First-principles data

C (space group #227), H–Mg complex (H_i–Mg_C), charge +1, spin 1, about C3v symmetry, nucleus: C with 4 C at 1.50 to 1.60 Å and 1 Mg at 1.99 Å, 1.53 Å from the atom with the most spin, mean of 3 alike by DD-PBE0 on HSE06 geometries -> A_iso(¹³C) -5.88 MHz, b(¹³C) (where A∥ = a + 2b) 1.10 MHz, Voronoi atomic spin population ρ 0.005 electrons
4H-SiC, C–Ti complex (C_i–Ti_Si), 4H polytype, charge -1, spin 1/2, on the quasi-cubic site of Si, about Cs symmetry, nucleus: C with 1 C at 1.38 Å, 1 Si at 1.71 Å and 1 Ti at 1.91 Å, part of the defect and with the most spin by HSE06 -> A_iso(¹³C) 44.5 MHz, b(¹³C) (where A∥ = a + 2b) 45.8 MHz, Voronoi atomic spin population ρ 0.491 electrons, Ns↑ − Ns↓ in the atom's PAW sphere 0.015 electrons, site-projected net spin of p character (PAW sphere) 0.258 electrons